{"compound": "tetragonal MgAg2Au9 intermetallic", "space_group": "P4/mmm", "method": "r2SCAN", "formation energy [eV/atom]": -0.17}
{"compound": "Mo2Fe", "space_group": "I4/mcm", "method": "r2SCAN", "formation energy [eV/atom]": 0.27}
{"compound": "Sc2Rh5InGe2", "space_group": "P4/mbm", "method": "r2SCAN", "formation energy [eV/atom]": -0.82}
{"compound": "Mg2Ag5In5", "space_group": "Pmmm", "method": "r2SCAN", "formation energy [eV/atom]": 0.08}
{"compound": "orthorhombic PtAuZn2 intermetallic", "space_group": "Cmmm", "method": "r2SCAN", "formation energy [eV/atom]": -0.41}
{"compound": "tetragonal Pd2AgBi intermetallic", "space_group": "P4/mmm", "method": "r2SCAN", "formation energy [eV/atom]": -0.14}
{"compound": "PuOs4P12", "space_group": "Im-3", "method": "r2SCAN", "formation energy [eV/atom]": -0.67}
{"compound": "monoclinic scandium molybdenum cobalt carbide Sc2Mo4Co3C3", "space_group": "C2/c", "method": "r2SCAN", "formation energy [eV/atom]": -0.22}